Calculated properties

At the r²SCAN level, LiGaTeS (Cc) shows a mean electron mass of 0.57 m_e.

According to r²SCAN, tetragonal TiFe3Rh4 (P4/mmm) has a volume of 13.7 Å³/atom.

At the r2SCAN+rVV10 level, trigonal Cs3ICl2 (P-3m1) shows an electron density of states mass of 0.40 m_e, an effective density of conduction states at 300 K of 6.3e+18 per cm³, a distance to the next conduction band of 1.16 eV, a hole mass of 5.5 m_e, a hole density of states mass of 8.2 m_e and an effective density of valence states at 300 K of 5.9e+20 per cm³.

At the r2SCAN+rVV10 level, Ba3IrCl2 (C2/m) shows a reflectance (450 nm) of 36 %, a reflectance (550 nm) of 29 %, a reflectance (633 nm) of 26 % and a reflectance (650 nm) of 25 %.

At the r²SCAN level, rhombohedral Pd12Cu6Al (R-3) shows a resistivity times mean free path along worst axis of 21.6 ×10⁻¹⁶ Ω m².

At the r2SCAN+rVV10 level, orthorhombic RbSrSb (Pnma) shows a volume of 41.3 Å³/atom.

At the r²SCAN level, monoclinic Ca8Rh2Ga (Cm) shows an electrons per atom (filled shells, Rh 4d) of 9.1, a band centre from the Fermi level (filled shells, Rh 4d) of -1.85 eV, an electrons per atom (filled shells, Ga 4s) of 1.7, a band centre from the Fermi level (filled shells, Ga 4s) of -5.66 eV, an electrons per atom (filled shells, Ga 4p) of 3.5 and a band centre from the Fermi level (filled shells, Ga 4p) of -1.10 eV.

At the r2SCAN+rVV10 shifted to the HSE06 gap level, orthorhombic K2BaCdP2 (Pmc21) shows a theoretical onset above band gap of 0.16 eV, an onset of direct absorption at 10 per μm of 2.35 eV, a direct absorption at 589 nm of 7.1 per μm and an efficiency of an ideal solar cell 0.5 μm thick by direct absorption of 27.7 %.

According to r2SCAN+rVV10, orthorhombic BaAu2InS4 (I222) has a plasma frequency of 2.09 eV, a rms Fermi velocity of 3.52 ×10⁵ m/s, a resistivity times mean free path of 43.0 ×10⁻¹⁶ Ω m², a lowest plasma frequency of 1.91 eV, a highest plasma frequency of 2.25 eV and a resistivity times mean free path along best axis of 39.7 ×10⁻¹⁶ Ω m².

At the r2SCAN+U level, monoclinic K3PuO4(OH)2·2H2O (P21/c) shows a magnetisation of 0.054 T.

At the r²SCAN level, tetragonal V5Mo4Zn (P4/mmm) shows a width of hyperbolic range of 0.00 eV and a mean interband ε2 from 800 to 2500 nm of 64.

According to r²SCAN, LaCoZr2N4 (Cmcm) has a bulk modulus of 201 GPa.

According to r2SCAN+rVV10, Mg2In4Bi3 (P-1) has a states at the Fermi level of 0.39 per eV per atom.

According to r²SCAN, tetragonal Sc4IrPd3 (P4/mmm) has an absorption of a small sphere in water (400 to 700 nm) of 28 μm²/μm³ and an absorption of a small sphere in water (700 to 1350 nm) of 6.6 μm²/μm³.

According to r²SCAN, monoclinic Sc5Pd2Pt5 (C2/m) has an interband ε2 (3 eV) of 8.3 and an interband ε2 (5 eV) of 13.

At the r2SCAN+rVV10 level, orthorhombic K3In2Sb3 (Cmcm) shows an energy above hull of 21 meV/atom, a cohesive energy of 2.56 eV/atom, a density of 4.31 g/cm³ and a formation energy with spin-orbit coupling of -0.505 eV/atom.

According to r²SCAN, tetragonal ThAgAsO (P4/nmm) has a bulk modulus of 117 GPa.

According to r2SCAN+SOC, tetragonal ZnInAlSe4 (I-4) has a r2SCAN gap with the coupling of 2.00 eV.

At the r²SCAN level, rhombohedral BaSb2B2O7 (R32) shows a bulk over shear modulus of 2.29, a longitudinal sound speed of 5.03 km/s, a transverse sound speed of 2.64 km/s, a mean sound speed of 2.96 km/s, a Debye temperature of 367 K and a minimum lattice thermal conductivity of 1.0 W/(m K).

According to r²SCAN, monoclinic LaNbO4 (lanthanum orthoniobate) (P2/c) has a mean Bader charge (La) of 2.23 e, a mean Bader charge (Nb) of 2.80 e and a mean Bader charge (O) of -1.26 e.

According to r2SCAN+rVV10, tetragonal Cs2YbBrCl3 (I4mm) has a mean Bader basin volume (Cs) of 39.3 Å³, a mean Bader basin volume (Yb) of 15.7 Å³, a mean Bader basin volume (Br) of 44.8 Å³ and a mean Bader basin volume (Cl) of 33.7 Å³.

At the r²SCAN level, orthorhombic SrLa4N5 (Immm) shows a resistivity times mean free path along worst axis of 62.0 ×10⁻¹⁶ Ω m² and a spin polarisation of current of -92 %.

According to r²SCAN, tetragonal Rh6In2C (P4/mmm) has a nearest neighbours (Rh–C) of 2.01 Å and a nearest neighbours (Rh–In) of 2.76 Å.

According to r²SCAN, rhombohedral La2Pd6BSb (R-3m) has a mean Bader charge (La) of 1.62 e, a mean Bader charge (Pd) of -0.53 e, a mean Bader charge (B) of 0.21 e and a mean Bader charge (Sb) of -0.31 e.

According to r²SCAN, Ba2Pt4CuSb3 (P-4m2) has a nearest neighbours (Pt–Cu) of 2.64 Å, a nearest neighbours (Pt–Sb) of 2.64 Å and a nearest neighbours (Ba–Cu) of 3.47 Å.

At the r2SCAN+rVV10 level, C10H10CuN2O6P2 (P-1) shows a magnetisation of 0.037 T.

At the r²SCAN level, orthorhombic Ca2LaAg3 (Cmmm) shows an energy of formation of -0.28 eV/atom.

According to r²SCAN, RbLiBi2Mo4O16 (C2/c) has a mean Bader basin volume (Rb) of 24.4 Å³, a mean Bader basin volume (Li) of 3.4 Å³, a mean Bader basin volume (Bi) of 16.6 Å³, a mean Bader basin volume (Mo) of 9.9 Å³ and a mean Bader basin volume (O) of 14.7 Å³.

According to r²SCAN, cubic perovskite CsYbF3 has an electrons per atom (filled shells, Cs 5p) of 5.9, a band centre from the Fermi level (filled shells, Cs 5p) of -12.06 eV, an electrons per atom (filled shells, Yb 5d) of 0.6, a band centre from the Fermi level (filled shells, Yb 5d) of -8.65 eV, an electrons per atom (filled shells, Yb 4f) of 13.8 and a band centre from the Fermi level (filled shells, Yb 4f) of -0.11 eV.

At the r²SCAN level, Rb2PbF6 (P-3m1) shows a volume of 17.5 Å³/atom.

At the r²SCAN level, Ag2RuF6 (P4/mnc) shows a hole mass (in the ab plane) of 16 m_e.

At the r²SCAN level, orthorhombic CaAg2Ge (Cmc21) shows a width of hyperbolic range of 0.00 eV and a mean interband ε2 from 800 to 2500 nm of 19.